| crystal | functional | result |
|---|---|---|
| TaSi2 (10-10) (P6_422) on a Ta (110) (Im-3m) substrate | r²SCAN+rVV10 | interfacial work of separation 4.78 J/m²; minimum interfacial distance 2.49 Å; work function difference (TaSi2 minus Ta) -0.460 eV |
| P4/nmm HfSiS(001) on Fm-3m Cu(100) | r²SCAN+rVV10 | interfacial work of separation 1.48 J/m²; minimum interfacial distance 2.35 Å; work function difference (HfSiS minus Cu) 0.113 eV |
| Ti5Se4 (110) (I4/m) on a Co (100) (Fm-3m) substrate | r²SCAN+rVV10 | interfacial work of separation 1.77 J/m²; minimum interfacial distance 2.39 Å; work function difference (Ti5Se4 minus Co) -0.821 eV |
| Y3TaO7 (010) (C222_1) on a Si (100) (Fd-3m) substrate, coincidence cell 2 | r²SCAN+rVV10 | interfacial work of separation 1.20 J/m²; minimum interfacial distance 1.67 Å; interface dipole (ID) -1.34 eV |